Crystal & Case & Method & Remark & Decimal log of the ratio of uptake rates on TiN(100) and on SiO2 at 150 °C & Decimal log of the ratio of uptake rates on TiN(100) and on SiO2 at 250 °C \\
\hline
pristine TiN(100) against an amorphous SiO2 surface carrying 4.1 OH groups per nm² & initial uptake of ZrCl4 after the inhibitor (dimethylamino)trimethylsilane (100 Pa; a layer with a one-molecule gap in each cell wherever it stays), precursor pressure of 10 Pa & transition-state theory on r2SCAN+rVV10 (no better than guessing on published processes) & this method missed its lab check on sticking probabilities; first steps on ideal surfaces, not a film's selectivity; one patch of a glass that a learned potential made; the slab has a lower form; this approach missed its lab check on selectivity; uptake on SiO2 may be too high; uptake on TiN(100) may be too high & 1.4 & 1.9 \\